DFT results

When UPb3Li2S6 (C2/m) is calculated with r²SCAN, the electron band mass is 9.90 m_0.

When Hf2CuCs3Te10 (P-1) is calculated with r2SCAN+rVV10, the electron band mass is 2.10 m_0.

When Y2GeNbN5 (Cmc21) is calculated with r²SCAN, the electron band mass is 0.47 m_0.

When Ga3LiI4 (I4/mmm) is calculated with r2SCAN+rVV10, the electron band mass is 0.31 m_0.

When In2O5As (P-1) is calculated with r²SCAN, the electron band mass is 0.63 m_0.

When HfSnSe3 (Pnma) is calculated with r2SCAN+rVV10, the electron band mass is 0.61 m_0.

We ran r²SCAN on ThLi2S3 (C2/m) and found that its electron band mass is 0.80 m_0.

When AgLaSrTe3 (Pnma) is calculated with r2SCAN+rVV10, the electron band mass is 0.74 m_0.

We ran r²SCAN on PdSi64 (P-43m) and found that its electron band mass is 0.40 m_0.

When Mg4TiN4 (P-1) is calculated with r²SCAN, the electron band mass is 0.49 m_0.

We ran r2SCAN+rVV10 on KCa2AcSe4 (P2/m) and found that its electron band mass is 0.48 m_0.

We ran r²SCAN on MnBi2GeS6 (R3) and found that its electron band mass is 1.60 m_0.

When NiMgRbCl6 (C2) is calculated with r2SCAN+U+rVV10, the electron band mass is 6.10 m_0.

We ran r2SCAN+U on MoAlO3 (P21/m) and found that its electron band mass is 0.87 m_0.

We ran r2SCAN+rVV10 on ZrMgCl6 (P-31c) and found that its electron band mass is 10.00 m_0.

When AgTeO4 (Cccm) is calculated with r²SCAN, the electron band mass is 1.60 m_0.

We ran r2SCAN+rVV10 on C16H12Br2N4O (Fdd2) and found that its electron band mass is 8.80 m_0.

When La2ONCl (C2/m) is calculated with r²SCAN, the electron band mass is 1.60 m_0.

We ran r2SCAN+U on NiCd2Rb3F9 (P-3m1) and found that its electron band mass is 0.48 m_0.

We ran r²SCAN on CsHgAlF6 (Imma) and found that its electron band mass is 0.80 m_0.

When CsTl2UCl6 (R3) is calculated with r2SCAN+U, the electron band mass is 1.60 m_0.

When niobium oxytrifluoride (P42/mnm) is calculated with r2SCAN+rVV10, the electron band mass is 1.10 m_0.

When Li2BaSiS4 (I-42m) is calculated with r²SCAN, the electron band mass is 0.45 m_0.

We ran r2SCAN+rVV10 on PdSe2Cl6 (C2/c) and found that its electron band mass is 1.20 m_0.

We ran r²SCAN on cadmium metaphosphate (C2/c) and found that its electron band mass is 0.52 m_0.

When Suzuki-type MnNa6Cl8 is calculated with r2SCAN+U, the electron band mass is 19.00 m_0.

We ran r2SCAN+rVV10 on C9H7NO4Zn (C2/c) and found that its electron band mass is 6.80 m_0.

When BeRbBr3 (C2/m) is calculated with r2SCAN+rVV10, the electron band mass is 0.35 m_0.

We ran r²SCAN on Nb13CuO33 (C2/m) and found that its electron band mass is 0.93 m_0.

When Cs2Ge2Se5 (C2/c) is calculated with r2SCAN+rVV10, the electron band mass is 0.52 m_0.

When MnLi2I5 (Cm) is calculated with r2SCAN+U+rVV10, the electron band mass is 0.53 m_0.

When AuRb2SbS4 (Pbcm) is calculated with r2SCAN+rVV10, the electron band mass is 0.61 m_0.